BP (F-43m) at a substitutional Ge doping level of 6.7×10²⁰ cm⁻³ (B-site dopant fraction x = 1.56%) (periodically doped with neutral impurities, r2SCAN cell parameters from before doping, excluding SOC) was studied in LAK on r²SCAN geometries (remark: not checked against measurements), where its band velocity relative to the undoped band's (corrected for the array's band folding, at the Fermi surface) equals 1, its spectral weight kept by the unfolded band (at the Fermi surface) equals 87 %, its share of the band on Ge (at the Fermi surface) equals 4.2 % and its share of the band on the replaced atom before doping (at the Fermi surface) equals 0.6 %.
Within TASK on r²SCAN geometries, BP (space group F-43m) doped with C to 2.7×10²¹ cm⁻³ (6.25% substitution of P) (periodically doped with neutral impurities, r2SCAN cell parameters from before doping, excluding SOC) (remark: not checked against measurements) is found to have a band velocity relative to the undoped band's (corrected for the array's band folding, at the Fermi surface) of 1, a spectral weight kept by the unfolded band (at the Fermi surface) of 98 %, a share of the band on C (at the Fermi surface) of 4.2 % and a share of the band on the replaced atom before doping (at the Fermi surface) of 3.7 %.